Computed values

hydroxylated α-Al2O3(0001) surface with 15.3 bridging OH groups per nm², band of the bend of CH bonded to two C and Ru (the 6th highest in wavenumber of 7 such; one mode per cell) at the reacting site after the step Ru(chd)(CO)3 → Ru(chd)(CO)2* + CO (chd = 1,3-cyclohexadiene), computational cell 1.4 nm² in area by r2SCAN+rVV10 (remark: such values missed their lab check in r2SCAN+rVV10; the product may have lower forms) -> harmonic vibrational frequency 920 1/cm
a-Ga-Zn-O (cation ratio Ga:Zn = 1:2), Zn atom (bonded to 4 O; 3.77 Å from the defect) at an O vacancy holding two H (charge 0; as two H on metals; the missing O was bonded to 4 Zn; nearest metals Zn at 1.6 Å, Zn at 1.8 Å, Zn at 2.3 Å, Zn at 2.6 Å and Zn at 3.4 Å) by LAK on r2SCAN geometries (remark: such values missed their lab check; a learned potential made the glass) -> C_Q(⁶⁷Zn) -25.2 MHz
OsAl (Pm-3m), Mo on Al's site by RPBE on r2SCAN geometries (remark: not checked against measurements) -> heat of solution of molybdenum (references: bulk Mo and bulk Al) 0.45 eV
α-cristobalite SiO2(101) surface with 4.9 single silanol groups per nm², band of the symmetric N-C stretch of CH3 bonded to N (2 modes per cell) at the reacting site after the step O-Mo(NMe2)3* → O-MoH(NMe2)2* + MeN=CH2 (earlier: Mo(NMe2)4 binds at O-H and loses NMe2 as HNMe2), computational cell 1.6 nm² in area by rev-vdW-DF2 (remark: not checked against measurements; the product may have lower forms) -> out-of-plane IR intensity per cell 79 km/mol
4H-silicon carbide, complex formed by a magnesium dopant on a silicon site and a titanium dopant on a silicon site (Mg_Si–Ti_Si), 4H polytype, charge -1, spin 1/2, on the quasi-cubic site of Si and the quasi-cubic site of Si, about C1 symmetry, nucleus: C with 4 Si at 1.88 to 1.90 Å, 2.86 Å from the atom with the most spin by PBEsol on HSE06 geometries -> isotropic HFCC for ¹³C 9.70 MHz, dipolar ¹³C hyperfine coupling constant T (A∥ = a_iso + 2T) 6.42 MHz, site spin magnetisation (Voronoi-cell integration) 0.059 electrons
bare Ru(10-10), recoil ejection of Ru from the surface, kick 25° from the outward normal at a random open azimuth to the Ru atom, which has 8 Ru-Ru bonds to the surface and is outermost, 0.92 nm² cell at 0 K by PBEsol on r2SCAN geometries (remark: the same calculation in r2SCAN missed its lab check on differences between elements' cohesive energies) -> E_removal (neutral Ru to infinite separation, unrelaxed) 9.28 eV
ordered Hf0.5Zr0.5O2 (Pc), complex formed by an aluminum dopant on a zirconium site and a scandium dopant on a hafnium site (Al_Zr–Sc_Hf), polar orthorhombic phase, Hf and Zr in alternate (001) planes, charge -1, spin 1/2, about C1 symmetry, nucleus: Zr with 7 O at 2.03 to 2.31 Å, 4.72 Å from the atom with the most spin by DD-PBE0 on HSE06 geometries (remark: this charge is never the stable one; the isotropic part lacks core polarization) -> b(⁹¹Zr) (axial hf coupling, A∥ = a + 2b) -0.75 MHz
fluorinated monoclinic HfO2(001) with 7.6 × 10¹⁴ bridging F atoms/cm², C atom (bonded to H, 2 C and Hf; one of 5 alike) of intact adsorbed HfCp(NMe2)3, areal coverage of 0.95 per square nanometer by PBEsol ΔSCF on r2SCAN+rVV10 geometries (remark: not checked against measurements; one of several forms of this termination; the surface is metastable, as it has a lower form) -> C 1s chemical shift ΔE_b against C with H, 2 C and Hf neighbours in HfCp(NMe2)3 vapour 0.12 eV
wurtzite CdSe (P63mc) with In on 6.25% of the Cd sites (1.1×10²¹ cm⁻³), periodic array of neutral dopants, at the undoped r2SCAN+rVV10 lattice, no spin-orbit coupling by HSE06 on r2SCAN geometries (remark: not checked against measurements) -> E_F − E_C (rigid-band approximation, undoped host at the same electron concentration) 1.535 eV, g(E_F) of the undoped host in the rigid-band model at equal electron concentration 2e+21 per eV per cm³
water-solvated Ga(OH)2(H2O)-NHGa(OH)2(H2O), unreacted, with the bond to be attacked shown as a dash by B3LYP-D4/C-PCM -> internuclear distance of the scissile Ga–N bond to the leaving group 1.963 angstrom
ordered In0.25Al0.75As (P-43m), lead dopant on an indium site (Pb_In), ordered alloy by r2SCAN with HSE06 band edges (remark: spin-orbit coupling matters here, and is left out; this method missed its lab check) -> (+/0) thermodynamic transition level above the valence band edge 1.45 eV, (+/0) thermodynamic transition level below the conduction band edge 0.70 eV, (0/-) thermodynamic transition level above the valence band edge 1.87 eV, (0/-) thermodynamic transition level below the conduction band edge 0.28 eV
silicon (100) surface in the 2×1 reconstruction with one bromine atom at each end of every dimer, etch step (*Si)2SiBr2 + H2O(g) → (*Si)SiBr2(OH) + *SiH (H2O breaking the Si-Si back bond; once the site has reacted with 1 Br2), simulation box with 1.18 nm² in-plane area by RPBE//r2SCAN+rVV10 (remark: not checked against measurements; includes the strain of a crowded layer; one ligand starts as a bridge to another atom) -> pre-reaction adsorption energy (negative = favorable) 0.07 eV, product energy relative to the separated reactants at the best site found -0.77 eV
amorphous In-Ga-Zn oxide (In:Ga:Zn = 2:1:2), O atom (bonded to 2 In and 1 Zn; 2.92 Å from the defect) at an O vacancy holding two H (charge 0; as two H on metals; the missing O was bonded to 1 In, 1 Ga and 1 Zn; nearest metals Ga at 1.7 Å, Zn at 2.1 Å, In at 2.2 Å, Zn at 3.4 Å and Ga at 3.5 Å) by LAK on r2SCAN geometries (remark: such values missed their lab check; a learned potential made the glass) -> nuclear quadrupole coupling constant C_Q of ¹⁷O 5.25 MHz
wurtzite ZnO (P63mc), Tc on Zn's site, charge +2, spin 1/2, about Cs symmetry, nucleus: Zn with 4 O at 1.97 to 2.02 Å, 3.42 Å from the atom with the most spin by PBEsol on HSE06 geometries (remark: the ground state is unsure) -> C_Q(⁶⁷Zn) 6.90 MHz, site spin magnetisation (Voronoi-cell integration) 0.006 electrons
wurtzite gallium nitride (P6_3mc), complex formed by an arsenic dopant on a nitrogen site and a fluorine dopant on a nitrogen site (As_N–F_N), charge +1, spin 1/2, about C1 symmetry, nucleus: F with 3 Ga at 1.99 to 2.29 Å, part of the defect, 2.54 Å from the atom with the most spin by r2SCAN on HSE06 geometries (remark: this charge is never the stable one) -> site spin magnetisation (Voronoi-cell integration) 0.096 electrons
amorphous SiO2 network averaging 1/6 OH group per Si atom (model stoichiometry Si36O75H6), reaction Si-O + HBr → Si-Br + H-O of one molecule with one Si-O bond, attack on Si bonded to 4 O, cleaving one typical 1.61 Å bond to O that bridges 2 Si at 156° by r2SCAN on r2SCAN+rVV10 geometries (remark: the same calculation in r2SCAN+rVV10 missed its lab check on reaction energies; the glass is a bond-switching model) -> reaction energy relative to the gas-phase molecule and the pristine glass (negative = exothermic) 1.40 eV
w-aluminum nitride, complex formed by a hafnium dopant on an aluminum site and an yttrium dopant on an aluminum site (Hf_Al–Y_Al), charge -1, spin 1, about Cs symmetry, nucleus: Hf with 5 N at 2.08 to 2.85 Å, part of the defect and with the most spin by HSE (remark: hardly checked against measurements for such a metal; the orbital term is left out, and may be large; the isotropic part lacks core polarization) -> isotropic hyperfine coupling constant of ¹⁷⁷Hf 63.7 MHz, ¹⁷⁷Hf dipolar HFC A_dip (A∥ = A_iso + 2A_dip) -7.60 MHz
Ti(CH2)/Ti5Si3(0001) with mixed Si/Ti termination by rev-vdW-DF2 (remark: the program warned about an electronic state) -> shortest bond from adsorbate Ti to surface Ti 2.52 angstrom, d(Ti_ads–Si_surf), shortest 2.53 angstrom, d(C_ads–Si_surf), shortest 1.95 angstrom, d(C_ads–Ti_surf), shortest 2.22 angstrom, d(H_ads–Ti_surf), shortest 1.99 angstrom, Ti–C bond length in the adsorbate 2.26 angstrom
TaO(OH)2-OTaO(OH)2 cluster model of Ta2O5 at the second transition state of Ta–O cleavage by F⁻(aq), 1 further explicit water, etchant at 1 mol/L, a path on which the metal first binds the new group; at this point: Ta-O breaks by ωB97M-V/SMD//B3LYP-D4 -> WBI(Ta–O_leaving) 0.04, IAO-derived charge of the tantalum center 1.95 e, leaving-oxygen IAO charge -0.80 e
Cl-decorated O vacancy near the interface of amorphous La2O3 on amorphous SiO2, 1.8 Å into the a-La2O3 from interface 1 by r²SCAN (remark: one site in one model; one charge is only metastable; the glass itself may hold the carrier; a lower electronic state wasn't relaxed; includes a wider rearrangement of the stack; the same calculation in HSE06 missed its lab check) -> (0/-1) charge transition level above the VBM of amorphous La2O3 3.95 eV
silver (Fm-3m), ledge along [1-10] on the (110)-oriented surface, no reconstruction, monolayer-high, from the (7 7 -1) vicinal surface with 14.2 Å wide terraces by r2SCAN+rVV10 on rescaled PBEsol geometries (remark: this method missed its lab check; not converged with the slab's thickness or the k-mesh) -> step formation energy E_step per unit cell along the step 2 meV, step line energy 0.8 meV/Å
α-AlF3(01-12) at its sixfold-coordinated site, reaction Al* + 3 F* + NMe3(g) → Al vacancy + AlF3(NMe3)(g) at a top Al atom (originally bonded to 6 F), periodic surface cell, 1.92 nm² in area by ωB97M-V//r2SCAN+rVV10 (remark: not checked against measurements) -> net reaction energy per atom removed 3.46 eV
F-substituted 2H-WS2 (P63/mmc, 1% of S replaced, N_F = 3.7×10²⁰ cm⁻³), bulk layered crystal, periodic array of neutral dopants, at the undoped r2SCAN+rVV10 lattice, site symmetry m by r2SCAN+rVV10 (remark: not checked against measurements; another form is close in energy, and other methods may prefer it) -> average distance from F to its nearest neighbors 2.342 angstrom, smallest interatomic separation between F and its nearest neighbors (NN) 2.162 angstrom, maximum F–ligand bond length 2.702 angstrom, off-centre displacement of fluorine 0.38 angstrom, magnetic moment per dopant atom 1 μ_B, mean radius R_1 of the replaced atom's first coordination shell in the dopant-free host 2.409 angstrom
reaction Si2Cl6* → SiCl2SiCl3* + Cl* on Si-terminated PtSi(011) (axes b < a < c) precovered with 3.8 CH2CHCH2 per nm², slab area 1.58 × 10⁻¹⁴ cm² per cell by r2SCAN+rVV10//rev-vdW-DF2 (remark: the same calculation in rev-vdW-DF2 missed its lab check on clean surfaces' barriers; the barrier may be too high, as the path starts above the reactants' lowest state; the barrier may be too low, as DFT didn't follow the whole path) -> intrinsic activation energy of the surface step, from the adsorbed reactant 1.48 eV, saddle-point energy with respect to the gaseous reactant 0.82 eV
bilayer of H-WSeTe (Se-W-Te from the bottom) on H-WSeTe (Te-W-Se from the bottom) in AbA BaB stacking, anion positions in capital letters, lowest atomic plane first by rev-vdW-DF2 (remark: not checked against measurements; sensitive to the choice of valence shells) -> van der Waals gap (distance between facing atomic planes) 3.141 angstrom
Ir(111)/Ru(0001) (coherent interface, interfacial solute: Mg), areal solute density 1/0.77 nm⁻², commensurate 1:1 surface cells, θ = 0°, ε(Ru) = 0.5%, 0.5% by RPBE (remark: the same calculation in r2SCAN missed its lab check; an idealized interface, with no sites tried inside the Ru; the conductor would break within itself first) -> solute-induced change in the work of separation per solute atom in the Rice-Wang model, solute on the Ir side after fracture (negative = embrittling) -0.67 eV
GaAs (F-43m) with 6.25% of the Ga atoms replaced by Y (1.4×10²¹ cm⁻³), periodically repeated neutral dopants, lattice constants fixed at the undoped r2SCAN values, no SOC by TASK on r2SCAN geometries (remark: not checked against measurements) -> conduction band energy at the L point with respect to the CBM in the pristine host 0.340 eV, change from undoped to doped in the band-edge-referenced energy of the L conduction valley -0.068 eV
non-crystalline In–Ga–Zn oxide with [In]:[Ga]:[Zn] = 1:3:6, Zn atom (bonded to 4 O; 3.65 Å from the defect) at interstitial H (charge +1; as a hydroxyl; nearest metals Ga at 2.4 Å, Ga at 2.5 Å, Zn at 2.6 Å, Zn at 2.7 Å and Ga at 2.9 Å) by HSE06 on r2SCAN geometries (remark: such values missed their lab check; a learned potential made the glass) -> C_Q(⁶⁷Zn) 24.1 MHz
Pb2ZrTiO6 (R3m), Re on Pb's site, on the 3a site with 9 O neighbours at a mean 2.77 Å by HSE (remark: this charge state isn't settled) -> d_NN(Re–O) at q = +4 1.66 angstrom, Re off-site displacement, q = +4 1.01 angstrom, d_NN(Re–O) at q = +3 1.65 angstrom, Re off-site displacement, q = +3 1.03 angstrom, d_NN(Re–O) at q = 0 2.01 angstrom, Re off-site displacement, q = 0 1.41 angstrom
NH2/NH-terminated β-Si3N4(0001) (6.0 NH2 nm⁻², 6.0 NH nm⁻²), band of the Si-N stretch of NH2 bonded to Si (mixed with the motion of the slab's own bonds; the lower in wavenumber of 2 such; one mode per cell) at the reacting site after the step Ru(chd)(CO)3 → Ru(chd)(CO)2* + CO (chd = 1,3-cyclohexadiene), computational cell 1.5 nm² in area by r2SCAN+rVV10 (remark: not checked against measurements; the product may have lower forms) -> out-of-plane IR intensity per cell 18 km/mol
CH3C(C)O* dissociation to CH3CC* + O* on the Si-terminated (011) surface of MnP-type RhSi, axes ordered b < a < c, with a precoverage of 15.2 Si per nm², slab area 1.58 × 10⁻¹⁴ cm² per cell by r2SCAN+rVV10//rev-vdW-DF2 (remark: the same calculation in rev-vdW-DF2 missed its lab check on clean surfaces' barriers; the surface itself rearranges; the barrier may be too high, as the path starts above the reactants' lowest state) -> intrinsic activation energy of the surface step, from the adsorbed reactant 1.14 eV
Si-H bond scission in Si(SiH3)F2-H by F⁻ and NH4⁺ in aqueous solution (model of silicon), extra explicit H2O: 3, etchant: 1 mol/L, preassociated, mechanism: associative by ωB97M-V/SMD//B3LYP-D4 (remark: this method missed its lab check) -> gas-phase electronic contribution to the activation free energy at 25 °C 195.1 kJ/mol, solvation contribution to the Gibbs free energy of activation (implicit solvent, 25 °C) -103.3 kJ/mol, zero-point correction to the Gibbs free energy barrier at 25 °C -9.6 kJ/mol, thermal enthalpy term in the activation free energy at 25 °C -6.6 kJ/mol, entropic contribution (−TΔS‡) to the Gibbs free energy of activation at 25 °C 14.0 kJ/mol